GGA-PBEsol run on CoY3Te in P21/m finished: shortest interatomic distance = 2.354 Å
r²SCAN run on SbAlTe3 in P21/m finished: shortest interatomic distance = 2.544 Å
HSE06 run on In2Rb2As2O in C2/m finished: shortest interatomic distance = 2.082 Å
HSE06 run on Tl5BiSe4 in C2/m finished: shortest interatomic distance = 2.944 Å
HSE06 run on AlBiTe3 in P21/m finished: shortest interatomic distance = 2.542 Å
HSE06 run on double perovskite NiMnSc2O6 (remark: not the ground state) finished: shortest interatomic distance = 1.863 Å
r²SCAN run on CaPdGe in P21/c finished: shortest interatomic distance = 2.449 Å
r²SCAN run on LaIrO4 in P21/c finished: shortest interatomic distance = 1.928 Å
r²SCAN run on RhFeS4 in P21/c finished: shortest interatomic distance = 2.233 Å
r²SCAN run on InNiCoSb in P21 finished: shortest interatomic distance = 2.510 Å
r²SCAN run on Mo5Nb in C2/m finished: shortest interatomic distance = 2.730 Å
r²SCAN run on Ni4Co3Fe2 in C2/m finished: shortest interatomic distance = 2.426 Å
HSE06 run on Pb2HgS3 in C2/m finished: shortest interatomic distance = 2.431 Å
r²SCAN run on Pd7Sc3 in C2/m finished: shortest interatomic distance = 2.674 Å
r²SCAN run on RuBiAs in P21/c finished: shortest interatomic distance = 2.386 Å
r²SCAN run on Mg3Hf2TaN6 in C2/m finished: shortest interatomic distance = 2.137 Å